Calculated properties

Ni (Im-3m) | PBE | magnetic moment 0.5 Bohr magnetons per atom [measured: Ni (bcc, Im-3m): saturation moment per atom = 0.52 μB (film under 3.5 nm thick on GaAs(001))]
trigonal MoReS$_{3}$Te (P3m1, no. 156) | SCAN | magnetic moment 0.1 Bohr magnetons per atom
orthorhombic Cr$_{2}$O$_{4}$Si (Fddd, no. 70), +3% strain applied along the [001] axis | PBE+U | magnetic moment 0.0 Bohr magnetons per atom
Ru3Co (P-6m2), +1% biaxial strain in the (0001) plane | LDA | magnetic moment 0.3 Bohr magnetons per atom
monoclinic K$_{2}$Mn$_{2}$O$_{3}$ (P2$_{1}$/c, no. 14), -2.25% (100) biaxial strain | LDA | magnetic moment 1.4 Bohr magnetons per atom
CdCuO2 (R3m), +1% uniaxial strain along [0001] | WC | magnetic moment 0.0 Bohr magnetons per atom
orthorhombic CrFeNi$_{2}$ (Pmmm, no. 47) | AM05 | magnetic moment 0.0 Bohr magnetons per atom
rhombohedral LuV (R$\bar{3}$m, no. 166) | LDA (remark: not the ground state) | magnetic moment 0.0 Bohr magnetons per atom
rhombohedral GaGdO$_{3}$ (R3c, no. 161) | PBEsol | magnetic moment 1.4 Bohr magnetons per atom
As2FeAlO6 (R3m) | PBEsol | magnetic moment 0.5 Bohr magnetons per atom
tetragonal Ca$_{7}$Ge$_{13}$Ni$_{4}$ (P4/m, no. 83) | PBE | magnetic moment 0.0 Bohr magnetons per atom
TiReS2Se2 (P-6m2), -0.75% biaxial strain in the (0001) plane | PBE+D3(BJ) (remark: doubtful) | magnetic moment 0.1 Bohr magnetons per atom
CuSnO3 (R32) | r2SCAN | magnetic moment 0.2 Bohr magnetons per atom
tetragonal Bi$_{2}$BrO$_{4}$Pr (P4/mmm, no. 123), lattice fixed to that of PrBi$_{2}$O$_{4}$I | PBEsol | magnetic moment 0.2 Bohr magnetons per atom
rhombohedral CrHfNO (R3m, no. 160) | PBE | magnetic moment 0.3 Bohr magnetons per atom
tetragonal LiMnNbO$_{4}$ (P4$_{3}$22, no. 95) | PBE | magnetic moment 0.7 Bohr magnetons per atom
Ba3TaTi2O9 (P4/mmm), -1% uniaxial strain along [110] | PBE (remark: doubtful) | magnetic moment 0.0 Bohr magnetons per atom
SnReS3Se (P3m1) | rVV10 | magnetic moment 0.1 Bohr magnetons per atom
FeCoPtPd (Pmmm), on the lattice of FeCoPtNi | PBEsol | magnetic moment 1.3 Bohr magnetons per atom
monoclinic LiMoO$_{8}$P$_{2}$ (P2$_{1}$/c, no. 14), -3% strain applied along the [100] axis | LDA | magnetic moment 0.1 Bohr magnetons per atom
monoclinic Na$_{2}$NiO$_{4}$Ti (P2/m, no. 10), +0.75% (100) biaxial strain | HSE06 | magnetic moment 0.2 Bohr magnetons per atom
cubic Br$_{6}$K$_{2}$Re (Fm$\bar{3}$m, no. 225), lattice fixed to that of K$_{2}$ReCl$_{6}$ | PBEsol | magnetic moment 0.3 Bohr magnetons per atom
Y3Co6Al2 (Im-3m) | PBE | magnetic moment 0.4 Bohr magnetons per atom
tetragonal FeMnPt$_{2}$ (I$\bar{4}$m2, no. 119), -0.5% strain applied along the [001] axis | r²SCAN+rVV10 | magnetic moment 0.1 Bohr magnetons per atom
tetragonal FeO$_{6}$RuSr$_{2}$ (P4/mmm, no. 123), +0.75% strain applied along the [110] axis | rSCAN | magnetic moment 0.7 Bohr magnetons per atom
hexagonal FeS$_{2}$SbSe$_{2}$ (P$\bar{6}$m2, no. 187) | LAK (remark: not the ground state) | magnetic moment 0.5 Bohr magnetons per atom
monoclinic CoFe (Cm, no. 8) | LDA | magnetic moment 2.2 Bohr magnetons per atom [measured: CoFe (Pm-3m): saturation moment per atom = 2.4 μB (nearly complete atomic order)]
orthorhombic BFeNi (Fmmm, no. 69), -2% (010) biaxial strain | PBE | magnetic moment 0.6 Bohr magnetons per atom
ScMnSi (P-62m), spins ferromagnetic | r2SCAN | magnetic moment 0.9 Bohr magnetons per atom
PdPt4Ni3 (P4mm) | LDA | magnetic moment 0.3 Bohr magnetons per atom
hexagonal C$_{5}$Co$_{3}$Zr$_{3}$ (P6$_{3}$/mmc, no. 194) | PBE | magnetic moment 0.0 Bohr magnetons per atom
MoWRu4Co2 (P-6m2), +2% biaxial strain in the (0001) plane, other dimensions held | PBE | magnetic moment 0.4 Bohr magnetons per atom